Computed values

aqueous cleavage of the Si-Si bond of SiH(OH)-SiH2 in the ring SiH(OH)(SiH2)4 (a cluster model of amorphous silicon) by OH⁻, 3 further explicit waters, etchant at 1 mol/L, direct path with no adduct | ωB97M-V/SMD//B3LYP-D4 (remark: this method missed its lab check) | Gibbs energy of the reactant complex relative to the separated reactants (25 °C): -15.6 kJ/mol | Gibbs energy of the first transition state relative to the separated reactants (Si-O forms, Si-Si breaks and H transfer, 25 °C): 59.7 kJ/mol | Gibbs energy of the intermediate relative to the separated reactants (with the bond broken and a new group on the center, 25 °C): -30.2 kJ/mol | Gibbs energy of the second transition state relative to the separated reactants (H transfer, 25 °C): -18.2 kJ/mol | Gibbs energy of the product complex relative to the separated reactants (25 °C): -112.5 kJ/mol
F⁻-mediated splitting of Ge(SiH₃)(OH)₂-SiH₃ (SiGe model cluster) at its Ge–Si bond under aqueous conditions, no further explicit waters, etchant at 1 mol/L, associative path | LC-ωPBE-D3(BJ)/SMD//B3LYP-D4 (remark: this method missed its lab check; with so few waters the separated reactants lie too high, so the etchant seems too reactive) | Gibbs energy of the reactant complex relative to the separated reactants (25 °C): -21.0 kJ/mol | Gibbs energy of the first transition state relative to the separated reactants (Ge-F forms, 25 °C): -7.6 kJ/mol | Gibbs energy of the first intermediate relative to the separated reactants (adduct, 25 °C): -21.8 kJ/mol | Gibbs energy of the second transition state relative to the separated reactants (Ge-Si breaks, 25 °C): 62.1 kJ/mol | Gibbs energy of the second intermediate relative to the separated reactants (with the bond broken and a new group on the center, 25 °C): 56.8 kJ/mol | Gibbs energy of the third transition state relative to the separated reactants (H transfer, 25 °C): 64.5 kJ/mol
the aqueous cleavage of the Sn-O bond of Sn(CH3)(OH)2-OSn(OH)2CH3 (a cluster model of a tin-oxo resist) by oxalic acid, 3 further explicit waters, etchant at 1 mol/L, a path on which the metal first binds the new group | ωB97M-V/C-PCM//B3LYP-D4 (remark: this method missed its lab check; includes the metal's uptake of water; the metal may hold too few waters; forms with a further bridge, which can be much lower, were left out) | Gibbs energy of the reactant complex relative to the separated reactants (25 °C): 8.3 kJ/mol | Gibbs energy of the first intermediate relative to the separated reactants (with the bond whole and a new group other than water on the metal, 25 °C): -24.2 kJ/mol | Gibbs energy of the second transition state relative to the separated reactants (Sn-O forms, 25 °C): -5.1 kJ/mol | Gibbs energy of the second intermediate relative to the separated reactants (with the bond whole and a new group other than water on the metal, 25 °C): -71.5 kJ/mol | Gibbs energy of the third transition state relative to the separated reactants (2 H transfers, 25 °C): -45.8 kJ/mol | Gibbs energy of the third intermediate relative to the separated reactants (with the bond whole and a new group other than water on the metal, 25 °C): -67.9 kJ/mol
aqueous oxidation of the Si-Si bond of SiH(OH)-SiH2 in the ring SiH(OH)(SiH2)3 (a cluster model of amorphous silicon) by peracetic acid, 3 further explicit waters, etchant at 1 mol/L, multistep oxidation | LC-ωPBE-D3(BJ)/SMD//B3LYP-D4 (remark: this method missed its lab check) | Gibbs energy of the reactant complex relative to the separated reactants (25 °C): 18.6 kJ/mol | Gibbs energy of the intermediate relative to the separated reactants (adduct, 25 °C): 69.7 kJ/mol | Gibbs energy of the second transition state relative to the separated reactants (Si-O forms, Si-Si breaks and O-O breaks, 25 °C): 85.9 kJ/mol | Gibbs energy of the product complex relative to the separated reactants (25 °C): -535.0 kJ/mol
rupture of the SiH-Si backbond by HF₂⁻ in an aqueous medium at a dimer of Si(100) modeled as a Si9 cage with H termination, 3 further explicit waters, etchant at 1 mol/L, direct path with no adduct | ωB97M-V/C-PCM//B3LYP-D4 (remark: this method missed its lab check) | Gibbs energy of the reactant complex relative to the separated reactants (25 °C): 36.8 kJ/mol | Gibbs energy of the first transition state relative to the separated reactants (Si-F forms and Si-Si breaks, 25 °C): 115.7 kJ/mol | Gibbs energy of the intermediate relative to the separated reactants (with the bond broken and a new group on the center, 25 °C): 91.6 kJ/mol | Gibbs energy of the second transition state relative to the separated reactants (2 H transfers, 25 °C): 110.9 kJ/mol | Gibbs energy of the product complex relative to the separated reactants (25 °C): -52.8 kJ/mol
reaction of H₃PO₄ with Ge(OH)₂F–OGe(OH)₃ (model compound for GeO₂) that cleaves the Ge–O linkage in aqueous solution, 3 further explicit waters, etchant at 1 mol/L, associative path | ωB97M-V/C-PCM//B3LYP-D4 (remark: this method missed its lab check) | Gibbs energy of the reactant complex relative to the separated reactants (25 °C): 2.5 kJ/mol | Gibbs energy of the first transition state relative to the separated reactants (Ge-O forms, 25 °C): -2.9 kJ/mol | Gibbs energy of the first intermediate relative to the separated reactants (adduct, 25 °C): -15.5 kJ/mol | Gibbs energy of the second transition state relative to the separated reactants (H transfer, 25 °C): 20.7 kJ/mol | Gibbs energy of the second intermediate relative to the separated reactants (adduct, 25 °C): -0.7 kJ/mol | Gibbs energy of the third transition state relative to the separated reactants (Ge-O breaks, 25 °C): 43.7 kJ/mol
the aqueous cleavage of the Si-H bond of Si(GeH3)2(SiH3)-H (a cluster model of SiGe) by water, 3 further explicit waters, in pure water, associative path | PBE0-D3(BJ)/SMD//B3LYP-D4 (remark: this method missed its lab check) | Gibbs energy of the reactant complex relative to the separated reactants (25 °C): 19.0 kJ/mol | Gibbs energy of the intermediate relative to the separated reactants (adduct, 25 °C): 111.4 kJ/mol | Gibbs energy of the second transition state relative to the separated reactants (Si-H breaks and 2 H transfers, 25 °C): 128.5 kJ/mol | Gibbs energy of the product complex relative to the separated reactants (25 °C): -17.6 kJ/mol
aqueous cleavage of the Si-P bond of SiH2(OH)-PH2 (a cluster model of phosphorus-doped silicon) by water, 3 further explicit waters, in pure water, associative path | r²SCAN-D4/SMD//B3LYP-D4 (remark: this method missed its lab check) | Gibbs energy of the reactant complex relative to the separated reactants (25 °C): 13.8 kJ/mol | Gibbs energy of the first transition state relative to the separated reactants (Si-O forms and 3 H transfers, 25 °C): 77.1 kJ/mol | Gibbs energy of the intermediate relative to the separated reactants (adduct, 25 °C): 70.7 kJ/mol | Gibbs energy of the second transition state relative to the separated reactants (Si-P breaks and 3 H transfers, 25 °C): 82.8 kJ/mol | Gibbs energy of the product complex relative to the separated reactants (25 °C): -62.7 kJ/mol
etch reaction in which HF in water breaks the Zn-O bond of Zn(OH)(H₂O)₂-OZn(OH)(H₂O)₂ (a cluster mimicking IGZO, ITO or another oxide of In, Ga, Zn or Sn), 3 further explicit waters, etchant at 1 mol/L, a path on which the metal first binds the new group | ωB97M-V/C-PCM//B3LYP-D4 (remark: this method missed its lab check; includes the metal's uptake of water; the metal may hold too few waters; forms with a further bridge, which can be much lower, were left out) | Gibbs energy of the reactant complex relative to the separated reactants (25 °C): -28.0 kJ/mol | Gibbs energy of the first transition state relative to the separated reactants (Zn-F forms, 25 °C): -26.4 kJ/mol | Gibbs energy of the intermediate relative to the separated reactants (with the bond whole and a new group other than water on the metal, 25 °C): -40.4 kJ/mol | Gibbs energy of the second transition state relative to the separated reactants (Zn-O breaks, 25 °C): -13.3 kJ/mol | Gibbs energy of the product complex relative to the separated reactants (25 °C): -32.4 kJ/mol
Zr-N bond-breaking reaction in wet etching of an oxidized zirconium nitride surface (modeled as the cluster Zr(OH)₃-NHZr(OH)₃) by aqueous HF, 3 further explicit waters, etchant at 1 mol/L, a path on which the metal first binds the new group | ωB97M-V/C-PCM//B3LYP-D4 (remark: this method missed its lab check; includes the metal's uptake of water; the metal may hold too few waters; forms with a further bridge, which can be much lower, were left out) | Gibbs energy of the reactant complex relative to the separated reactants (25 °C): -184.1 kJ/mol | Gibbs energy of the first transition state relative to the separated reactants (Zr-F forms, 25 °C): -166.5 kJ/mol | Gibbs energy of the intermediate relative to the separated reactants (with the bond whole and a new group other than water on the metal, 25 °C): -224.9 kJ/mol | Gibbs energy of the product complex relative to the separated reactants (25 °C): -285.2 kJ/mol
F⁻-mediated splitting of SiH₂(GeH₃)-GeH₃ (SiGe model cluster) at its Si–Ge bond under aqueous conditions, 3 further explicit waters, etchant at 1 mol/L, associative path | DLPNO-CCSD(T)/CBS//B3LYP-D4 plus ωB97M-V/SMD solvation (remark: this method missed its lab check) | Gibbs energy of the reactant complex relative to the separated reactants (25 °C): 36.6 kJ/mol | Gibbs energy of the first transition state relative to the separated reactants (Si-F forms, 25 °C): 62.0 kJ/mol | Gibbs energy of the first intermediate relative to the separated reactants (adduct, 25 °C): 52.4 kJ/mol | Gibbs energy of the second intermediate relative to the separated reactants (with the bond broken and a new group on the center, 25 °C): 73.4 kJ/mol | Gibbs energy of the third intermediate relative to the separated reactants (with the bond broken and a new group on the center, 25 °C): 75.5 kJ/mol | Gibbs energy of the fourth transition state relative to the separated reactants (H transfer, 25 °C): 89.4 kJ/mol
Si–N bond-breaking reaction between HF and Si(NH₂)₂F-NHSiH₃ (silicon nitride in the cluster approximation) under aqueous conditions, 6 further explicit waters, etchant at 1 mol/L, associative path | ωB97M-V/C-PCM//B3LYP-D4 (remark: this method missed its lab check) | Gibbs energy of the reactant complex relative to the separated reactants (25 °C): 21.7 kJ/mol | Gibbs energy of the first transition state relative to the separated reactants (Si-F forms, 25 °C): 39.8 kJ/mol | Gibbs energy of the first intermediate relative to the separated reactants (adduct, 25 °C): -25.7 kJ/mol | Gibbs energy of the second transition state relative to the separated reactants (Si-O forms, 25 °C): 12.6 kJ/mol | Gibbs energy of the second intermediate relative to the separated reactants (adduct, 25 °C): 0.7 kJ/mol | Gibbs energy of the third intermediate relative to the separated reactants (adduct, 25 °C): -10.3 kJ/mol
aqueous etch step in which HF and H₃O⁺ together break the Si-O bond of the Ga-silicate cluster Si(OH)₃-OGa(OH)₂(H₂O), 3 further explicit waters, etchant at 1 mol/L, its parts already together, associative path | LC-ωPBE-D3(BJ)/SMD//B3LYP-D4 (remark: this method missed its lab check; includes the metal's uptake of water; the metal may hold too few waters; forms with a further bridge, which can be much lower, were left out) | Gibbs energy of the reactant complex relative to the separated reactants (25 °C): -19.3 kJ/mol | Gibbs energy of the first transition state relative to the separated reactants (Si-F forms and H transfer, 25 °C): 36.1 kJ/mol | Gibbs energy of the first intermediate relative to the separated reactants (adduct, 25 °C): 25.5 kJ/mol | Gibbs energy of the second transition state relative to the separated reactants (2 H transfers, 25 °C): 23.5 kJ/mol | Gibbs energy of the second intermediate relative to the separated reactants (adduct, 25 °C): 5.1 kJ/mol | Gibbs energy of the third transition state relative to the separated reactants (2 H transfers, 25 °C): 21.0 kJ/mol
Si(OSiH₃)₃–CH₃ + F⁻(aq) (Si–C cleavage, low-k OSG cluster model), 3 further explicit waters, etchant at 1 mol/L, associative path | ωB97M-V/C-PCM//B3LYP-D4 (remark: this method missed its lab check) | Gibbs energy of the reactant complex relative to the separated reactants (25 °C): 48.1 kJ/mol | Gibbs energy of the first transition state relative to the separated reactants (Si-F forms, 25 °C): 57.4 kJ/mol | Gibbs energy of the intermediate relative to the separated reactants (adduct, 25 °C): 44.1 kJ/mol | Gibbs energy of the second transition state relative to the separated reactants (Si-O forms, Si-C breaks and H transfer, 25 °C): 184.1 kJ/mol | Gibbs energy of the product complex relative to the separated reactants (25 °C): -67.6 kJ/mol
aqueous-phase NH₃ attack that cleaves the Al–O bond of the Al-silicate model cluster Al(OH)₂(H₂O)-OSi(OH)₃, 3 further explicit waters, etchant at 1 mol/L, a path on which the metal first binds the new group | ωB97M-V/SMD//B3LYP-D4 (remark: this method missed its lab check; includes the metal's uptake of water; the metal may hold too few waters; forms with a further bridge, which can be much lower, were left out) | Gibbs energy of the reactant complex relative to the separated reactants (25 °C): -34.0 kJ/mol | Gibbs energy of the first transition state relative to the separated reactants (Al-N forms, 25 °C): 11.3 kJ/mol | Gibbs energy of the first intermediate relative to the separated reactants (with the bond whole and a new group other than water on the metal, 25 °C): -13.8 kJ/mol | Gibbs energy of the second transition state relative to the separated reactants (2 H transfers, 25 °C): 23.2 kJ/mol | Gibbs energy of the second intermediate relative to the separated reactants (with the bond whole and a new group other than water on the metal, 25 °C): 5.4 kJ/mol | Gibbs energy of the third transition state relative to the separated reactants (Al-O breaks, 25 °C): 15.3 kJ/mol
Si–O bond cleavage in SiH(OH)₂–OSiH₃ (HSQ cluster model) by HF in aqueous solution, 3 further explicit waters, etchant at 1 mol/L, associative path | r²SCAN-D4/SMD//B3LYP-D4 (remark: this method missed its lab check) | Gibbs energy of the reactant complex relative to the separated reactants (25 °C): 7.9 kJ/mol | Gibbs energy of the first transition state relative to the separated reactants (Si-F forms and H transfer, 25 °C): 47.7 kJ/mol | Gibbs energy of the first intermediate relative to the separated reactants (adduct, 25 °C): 32.4 kJ/mol | Gibbs energy of the second intermediate relative to the separated reactants (adduct, 25 °C): 32.8 kJ/mol | Gibbs energy of the product complex relative to the separated reactants (25 °C): 7.9 kJ/mol
AcOOH-mediated oxidation of the silicon model compound SiH₂(OH)–Si(OH)₃ at its Si–Si bond in water, 3 further explicit waters, etchant at 1 mol/L, multistep oxidation | LC-ωPBE-D3(BJ)/SMD//B3LYP-D4 (remark: this method missed its lab check) | Gibbs energy of the reactant complex relative to the separated reactants (25 °C): 11.3 kJ/mol | Gibbs energy of the first transition state relative to the separated reactants (Si-O forms, 25 °C): 77.4 kJ/mol | Gibbs energy of the intermediate relative to the separated reactants (with the bond whole, 25 °C): 70.3 kJ/mol | Gibbs energy of the second transition state relative to the separated reactants (Si-O forms, Si-Si breaks and O-O breaks, 25 °C): 77.8 kJ/mol | Gibbs energy of the product complex relative to the separated reactants (25 °C): -567.7 kJ/mol
SiH₂(SiH₂)₅ + OH⁻ reaction in water (Si-Si cleavage at SiH₂-SiH₂, ring cluster model of a-Si), 3 further explicit waters, etchant at 1 mol/L, associative path | LC-ωPBE-D3(BJ)/SMD//B3LYP-D4 (remark: this method missed its lab check) | Gibbs energy of the reactant complex relative to the separated reactants (25 °C): 30.3 kJ/mol | Gibbs energy of the first transition state relative to the separated reactants (Si-O forms, 25 °C): 57.6 kJ/mol | Gibbs energy of the first intermediate relative to the separated reactants (adduct, 25 °C): 44.2 kJ/mol | Gibbs energy of the second transition state relative to the separated reactants (Si-Si breaks, 25 °C): 67.7 kJ/mol | Gibbs energy of the second intermediate relative to the separated reactants (with the bond broken and a new group on the center, 25 °C): 48.1 kJ/mol | Gibbs energy of the third transition state relative to the separated reactants (H transfer, 25 °C): 50.4 kJ/mol
aqueous cleavage of the Si-N bond of Si(OPO(OH)2)(OH)2-NHSiH3 (a cluster model of nitride in phosphoric acid) by HF2⁻, 3 further explicit waters, etchant at 1 mol/L, associative path | ωB97M-V/SMD//B3LYP-D4 (remark: this method missed its lab check) | Gibbs energy of the reactant complex relative to the separated reactants (25 °C): -23.8 kJ/mol | Gibbs energy of the first transition state relative to the separated reactants (Si-F forms and H transfer, 25 °C): -0.7 kJ/mol | Gibbs energy of the first intermediate relative to the separated reactants (adduct, 25 °C): -34.3 kJ/mol | Gibbs energy of the second transition state relative to the separated reactants (3 H transfers, 25 °C): -2.5 kJ/mol | Gibbs energy of the second intermediate relative to the separated reactants (adduct, 25 °C): -49.1 kJ/mol | Gibbs energy of the third transition state relative to the separated reactants (Si-N breaks, 25 °C): -34.5 kJ/mol
Ge–H bond-breaking reaction between the OH⁻ anion and the Ge model cluster GeH₂(GeH₃)-H with water as solvent, 3 further explicit waters, etchant at 1 mol/L, direct path with no adduct | DLPNO-CCSD(T)/CBS//B3LYP-D4 plus ωB97M-V/SMD solvation (remark: this method missed its lab check) | Gibbs energy of the reactant complex relative to the separated reactants (25 °C): 30.4 kJ/mol | Gibbs energy of the intermediate relative to the separated reactants (with the bond broken and a new group on the center, 25 °C): 123.2 kJ/mol | Gibbs energy of the second transition state relative to the separated reactants (H transfer, 25 °C): 128.9 kJ/mol | Gibbs energy of the product complex relative to the separated reactants (25 °C): 15.7 kJ/mol
the aqueous cleavage of the Ti-N bond of Ti(NH2)3-NHTi(NH2)3 (a cluster model of a nitrogen-rich nitride of Ti) by F⁻, 3 further explicit waters, etchant at 1 mol/L, a path on which the metal first binds the new group | PBE0-D3(BJ)/SMD//B3LYP-D4 (remark: this method missed its lab check; includes the metal's uptake of water; the metal may hold too few waters; forms with a further bridge, which can be much lower, were left out) | Gibbs energy of the reactant complex relative to the separated reactants (25 °C): -249.4 kJ/mol | Gibbs energy of the first transition state relative to the separated reactants (Ti-F forms, 25 °C): -231.9 kJ/mol | Gibbs energy of the intermediate relative to the separated reactants (with the bond whole and a new group other than water on the metal, 25 °C): -277.8 kJ/mol | Gibbs energy of the product complex relative to the separated reactants (25 °C): -265.9 kJ/mol
Si-H bond cleavage in Si(SiH₃)₃-H (Si cluster model) by aqueous F⁻, 3 further explicit waters, etchant at 1 mol/L, direct path with no adduct | DLPNO-CCSD(T)/CBS//B3LYP-D4 plus ωB97M-V/SMD solvation (remark: this method missed its lab check) | Gibbs energy of the reactant complex relative to the separated reactants (25 °C): 36.5 kJ/mol | Gibbs energy of the transition state relative to the separated reactants (Si-F forms, Si-H breaks and H transfer, 25 °C): 140.4 kJ/mol | Gibbs energy of the product complex relative to the separated reactants (25 °C): 15.8 kJ/mol
aqueous cleavage of the Si-Si bond of SiH3-SiH3 (a cluster model of silicon) by HF with acetic acid, 3 further explicit waters, etchant at 1 mol/L, its parts already together, direct path with no adduct | DLPNO-CCSD(T)/CBS//B3LYP-D4 plus ωB97M-V/SMD solvation (remark: this method missed its lab check) | Gibbs energy of the reactant complex relative to the separated reactants (25 °C): 31.8 kJ/mol | Gibbs energy of the transition state relative to the separated reactants (Si-F forms, Si-Si breaks and 4 H transfers, 25 °C): 114.0 kJ/mol | Gibbs energy of the product complex relative to the separated reactants (25 °C): -56.5 kJ/mol
reaction of H₃PO₄ with Zr(OH)₃–OZr(OH)₃ (model compound for ZrO₂) that cleaves the Zr–O linkage in aqueous solution, 3 further explicit waters, etchant at 1 mol/L, a path on which the metal first binds the new group | ωB97M-V/SMD//B3LYP-D4 (remark: this method missed its lab check; includes the metal's uptake of water; the metal may hold too few waters; forms with a further bridge, which can be much lower, were left out) | Gibbs energy of the reactant complex relative to the separated reactants (25 °C): -84.4 kJ/mol | Gibbs energy of the first transition state relative to the separated reactants (Zr-O forms, 25 °C): -75.0 kJ/mol | Gibbs energy of the first intermediate relative to the separated reactants (with the bond whole and a new group other than water on the metal, 25 °C): -126.1 kJ/mol | Gibbs energy of the second transition state relative to the separated reactants (Zr-O forms, 25 °C): -77.7 kJ/mol | Gibbs energy of the second intermediate relative to the separated reactants (with the bond whole and a new group other than water on the metal, 25 °C): -113.8 kJ/mol | Gibbs energy of the third transition state relative to the separated reactants (2 H transfers, 25 °C): -69.4 kJ/mol
aqueous-phase hydrolysis of the Si-O linkage by H₃O⁺ in the Si(OH)F₂-OSi(OH)₃ cluster representing SiO₂, 3 further explicit waters, etchant at 1 mol/L, associative path | ωB97M-V/C-PCM//B3LYP-D4 (remark: this method missed its lab check; probably too high, as the hydronium must stay beside the bond) | Gibbs energy of the reactant complex relative to the separated reactants (25 °C): 31.4 kJ/mol | Gibbs energy of the first transition state relative to the separated reactants (Si-O forms, 25 °C): 55.1 kJ/mol | Gibbs energy of the first intermediate relative to the separated reactants (adduct, 25 °C): 53.1 kJ/mol | Gibbs energy of the second transition state relative to the separated reactants (H transfer, 25 °C): 82.7 kJ/mol | Gibbs energy of the second intermediate relative to the separated reactants (adduct, 25 °C): 77.3 kJ/mol | Gibbs energy of the third transition state relative to the separated reactants (H transfer, 25 °C): 79.7 kJ/mol
the aqueous cleavage of the Ge-O bond of GeCl3-OGeH3 (a cluster model of GeO2) by HF, 3 further explicit waters, etchant at 1 mol/L, associative path | ωB97M-V/SMD//B3LYP-D4 (remark: this method missed its lab check) | Gibbs energy of the reactant complex relative to the separated reactants (25 °C): 34.1 kJ/mol | Gibbs energy of the first transition state relative to the separated reactants (Ge-F forms and 2 H transfers, 25 °C): 40.3 kJ/mol | Gibbs energy of the first intermediate relative to the separated reactants (adduct, 25 °C): 18.7 kJ/mol | Gibbs energy of the second transition state relative to the separated reactants (Ge-O forms and H transfer, 25 °C): 40.0 kJ/mol | Gibbs energy of the second intermediate relative to the separated reactants (adduct, 25 °C): 2.3 kJ/mol | Gibbs energy of the third transition state relative to the separated reactants (Ge-O breaks and H transfer, 25 °C): 42.9 kJ/mol
aqueous cleavage of the Si-O bond of Si(OH)-O at a corner of the cube Si8O12, whose other corners bear H (a cluster model of SiO2) by HF2⁻, 3 further explicit waters, etchant at 1 mol/L, associative path | LC-ωPBE-D3(BJ)/SMD//B3LYP-D4 (remark: this method missed its lab check) | Gibbs energy of the reactant complex relative to the separated reactants (25 °C): 20.0 kJ/mol | Gibbs energy of the intermediate relative to the separated reactants (adduct, 25 °C): 13.5 kJ/mol | Gibbs energy of the second transition state relative to the separated reactants (Si-O breaks and H transfer, 25 °C): 59.8 kJ/mol | Gibbs energy of the product complex relative to the separated reactants (25 °C): 16.7 kJ/mol
the aqueous cleavage of the Si-Si bond of Si(SiH3)2(OH)-SiH3 (a cluster model of silicon) by HF, no further explicit waters, etchant at 1 mol/L, direct path with no adduct | DLPNO-CCSD(T)/CBS//B3LYP-D4 plus ωB97M-V/SMD solvation (remark: this method missed its lab check) | Gibbs energy of the reactant complex relative to the separated reactants (25 °C): 6.8 kJ/mol | Gibbs energy of the transition state relative to the separated reactants (Si-F forms, Si-Si breaks and H transfer, 25 °C): 177.0 kJ/mol | Gibbs energy of the product complex relative to the separated reactants (25 °C): -98.9 kJ/mol
water attack on cluster-modeled InN (In(OH)₂(H₂O)-NH₂) with In-N bond rupture in aqueous solution, 3 further explicit waters, in pure water, hydrolysis | PBE0-D3(BJ)/SMD//B3LYP-D4 (remark: this method missed its lab check; includes the metal's uptake of water; the metal may hold too few waters) | Gibbs energy of the reactant complex relative to the separated reactants (25 °C): -2.1 kJ/mol | Gibbs energy of the transition state relative to the separated reactants (In-N breaks, 25 °C): 35.4 kJ/mol | Gibbs energy of the product complex relative to the separated reactants (25 °C): 8.4 kJ/mol
the aqueous cleavage of the Si-O bond of SiH3-OSiH3 (a cluster model of hydrogen silsesquioxane) by H3PO4, 3 further explicit waters, etchant at 1 mol/L, direct path with no adduct | r²SCAN-D4/SMD//B3LYP-D4 (remark: this method missed its lab check) | Gibbs energy of the reactant complex relative to the separated reactants (25 °C): 30.8 kJ/mol | Gibbs energy of the transition state relative to the separated reactants (Si-O forms, Si-O breaks and 3 H transfers, 25 °C): 52.3 kJ/mol | Gibbs energy of the product complex relative to the separated reactants (25 °C): 19.9 kJ/mol
aqueous cleavage of the Si-O bond of Si(OH)3-OAs(OH)2 (a cluster model of arsenic-doped oxide) by water (helped by H3PO4), 3 further explicit waters, etchant at 1 mol/L, associative path | ωB97M-V/SMD//B3LYP-D4 (remark: this method missed its lab check) | Gibbs energy of the reactant complex relative to the separated reactants (25 °C): 27.7 kJ/mol | Gibbs energy of the first intermediate relative to the separated reactants (adduct, 25 °C): 57.2 kJ/mol | Gibbs energy of the second transition state relative to the separated reactants (H transfer, 25 °C): 73.2 kJ/mol | Gibbs energy of the second intermediate relative to the separated reactants (adduct, 25 °C): 71.2 kJ/mol | Gibbs energy of the third transition state relative to the separated reactants (Si-O breaks and 2 H transfers, 25 °C): 73.6 kJ/mol | Gibbs energy of the product complex relative to the separated reactants (25 °C): 26.2 kJ/mol
the aqueous cleavage of the Si-Si bond of SiH2-SiH2 in the ring SiH2(SiH2)3 (a cluster model of amorphous silicon) by HF, 3 further explicit waters, etchant at 1 mol/L, associative path | DLPNO-CCSD(T)/CBS//B3LYP-D4 plus ωB97M-V/SMD solvation (remark: this method missed its lab check) | Gibbs energy of the reactant complex relative to the separated reactants (25 °C): 33.9 kJ/mol | Gibbs energy of the first transition state relative to the separated reactants (Si-F forms and 2 H transfers, 25 °C): 86.0 kJ/mol | Gibbs energy of the first intermediate relative to the separated reactants (adduct, 25 °C): 81.6 kJ/mol | Gibbs energy of the second transition state relative to the separated reactants (Si-Si breaks, 25 °C): 86.9 kJ/mol | Gibbs energy of the second intermediate relative to the separated reactants (with the bond broken and a new group on the center, 25 °C): 70.2 kJ/mol | Gibbs energy of the third transition state relative to the separated reactants (2 H transfers, 25 °C): 73.5 kJ/mol